DFT results

Calculations on tetragonal KGaSnS4 (No. 82) with DD-RSH-CAM yield a theoretical minimum direct energy gap of 4.405 eV. When KGaSnS4 (cubic, Pa-3) is measured, the band gap is 2.1 eV.
With EAM (force field), we obtain for MoSi2-type Au2Al (I4/mmm) (-0.8% uniaxial strain along [110]) a strain energy Es of 0.272 meV atom⁻¹ and a uniaxial stress σ (positive in tension) of -0.602 GPa.
With MACE-MPA-0 (machine-learned potential), we obtain for orthorhombic YNi4Sn (No. 65) (lattice parameters set to YNi4Ge values) a softest optical mode frequency at q = 0 (negative if unstable) of 62.61 cm-1.
With GFN1-xTB (tight binding), we obtain for 1T-TiS2 (remark: doubtful: it relaxed to a cell whose proportions differ from the given one's by over 8%) a mean density of states in a window of roughly ±0.2 eV centred on EF of 1.670 states/eV per atom and an average vF of 0.493 10⁵ m/s.